With OFR2, we obtain for C6H12AgN2O8 in P-1 (+2.4% biaxial strain in the (001) plane) a computed band gap of 0.00 eV.
With rMS-RPBEl, we obtain for Ti2Fe3Al in P4/mmm (+2% uniaxial strain along [001]) a computed band gap of 0.00 eV.
Calculations on TaGe in P63/mmc with hybrid DFT (HSE06) yield a computed band gap of 0.00 eV.
Calculations on Sb1 Se1 Tl1 in Cm, no. 8 with hybrid DFT (HSE06) yield a computed band gap of 0.35 eV.
With DD-r²SCANH, we obtain for Al1 K1 Mg2 Te4 in I-42m, no. 121 a computed band gap of 3.16 eV.
Calculations on Al5 Ni4 in P-1, no. 2 with HSE12s+SOC yield a computed band gap of 0.00 eV.
Calculations on Ca1 O1 Pd1 S2 in Cmcm, no. 63 (lattice fixed to that of SrPdS₂O) with PBEsol+DMFT yield a computed band gap of 0.00 eV.
Calculations on Ag2 Be1 Se3 Si1 Te1 in P1, no. 1 with BEEF-vdW yield a computed band gap of 1.32 eV.
Calculations on Al1 O4 W1 in C2/m, no. 12 (+2.4% biaxial strain in (001), no Poisson relaxation) with r²SCAN0 yield a computed band gap of 3.20 eV.
With hybrid DFT (HSE06), we obtain for Ta4 V5 in I4/mmm, no. 139 a computed band gap of 0.00 eV.
Measurements on unstrained As (amorphous) find a band gap of 1.18 eV (300 K). With B3PW91, we obtain for gray As in R-3m, no. 166 (+2.4% biaxial strain in (0001), no Poisson relaxation) a computed band gap of 0.00 eV.
With DFT (PBEsol), we obtain for Ag2 Al2 Co1 in R3m, no. 160 (spin-polarized, FM) a computed band gap of 0.00 eV.
With AM05, we obtain for Ru2AgCu3 in Amm2 (+1.5% uniaxial strain along [001]) a computed band gap of 0.00 eV.
Calculations on Ni6Cu2Sn4BiSb in P1 with DFT (r2SCAN) yield a computed band gap of 0.00 eV.
Calculations on Al2 B1 In1 N4 in Cm, no. 8 with DFT (LDA) yield a computed band gap of 2.28 eV.
When unstrained MgSiO3 (enstatite, Pbca) is measured, the band gap is 8.8 eV (300 K, normal-incidence specular reflectance). Calculations on MgSiO3 in P21/c (+1% biaxial strain in the (100) plane) with DD-PBE0 yield a computed band gap of 8.48 eV.